Simulation summary

compound & symmetry & system & theory & d(C–O) at the defect [Å] \\
\hline
HfO2 (hafnia) & Pca21 & oxygen-site carbon adjacent to hafnium-site lanthanum, net charge -1, oxygen site of coordination number 4, defect symmetry C1 & PBEsol at r2SCAN's lattice & 1.553 \\